crystal	symmetry	case	method	remark	result
CGaNb2 MAX phase	P63/mmc, hexagonal	+1.5% isotropic strain within the (0001) plane	MACE-MPA-0 (machine-learned potential)	-	frequency of the lowest Γ-point optical mode (negative values denote imaginary frequencies) 82.45 cm^-1
Al2Si2Zr	P-3m1, trigonal	-	GGA-PBEsol	-	frequency of the lowest Γ-point optical mode (negative values denote imaginary frequencies) 164.4 cm^-1
Cd3HgTe6Zn2	Cm, monoclinic	+3% isotropic strain within the (100) plane	PET-MAD-S 1.6 (machine-learned potential)	without LO-TO splitting	highest phonon wavenumber at q = 0 (without LO–TO splitting) 169 cm^-1
AgCl6RbSn	P312, trigonal	lattice parameters set to CsAgSnCl6 values	HSE	-	frequency of the lowest Γ-point optical mode (negative values denote imaginary frequencies) 27.91 cm^-1
Ge2Zr	Fddd, orthorhombic	lattice parameters set to TaGe2 values	r²SCAN	-	frequency of the lowest Γ-point optical mode (negative values denote imaginary frequencies) 126.8 cm^-1
AlN3Sc2	Pmmm, orthorhombic	-	GGA-PBEsol	-	calculated bandgap 0.28 eV
HfTiSe2Te2	P2/m	+1% uniaxial strain along [010]	HSE06+D3(BJ)	-	cell volume per atom 24.5 Å³/atom
CoGeV	P63/mmc, hexagonal	-	HSE	without LO-TO splitting	highest phonon wavenumber at q = 0 (without LO–TO splitting) 307 cm^-1
ordered Hg0.4Zn0.6S	R3m, rhombohedral	uniaxial ε_[11-20] = +2%, ε⊥ = 0	GGA-PBEsol	-	calculated bandgap 0.47 eV
Hf2TiInC	P4/mmm	-	PBEsol+DMFT	-	largest long-lived d-shell local moment in the paramagnetic state 0.312 μB; maximum instantaneous local moment of a d shell 1.609 μB; effective mass enhancement 1.220
Zr4Te3Se5	Cm	-	rVV10	-	bulk modulus B0 31 GPa
Cu2GeTe3	Imm2, orthorhombic	uniaxial ε_[001] = -2.25%, ε⊥ = 0	r2SCAN-L	-	N(E) within ~0.2 eV of EF 0.167 states/eV per atom
HgNi	Pm-3m, cubic	-0.75% isotropic strain within the (001) plane	PBEsol+DMFT	-	largest long-lived d-shell local moment in the paramagnetic state 0.102 μB; maximum instantaneous local moment of a d shell 0.925 μB; effective mass enhancement 1.533
TiMoGe2Si2	C2	-	HSE	-	heat of formation -0.37 eV per atom
pyrite-type S2Zn	-	-	SCAN+rVV10	-	cell volume per atom 17.3 Å³/atom
CsN4RbV2	F-43m, cubic	-	PET-MAD-S 1.6 (machine-learned potential)	-	cell volume per atom 17.7 Å³/atom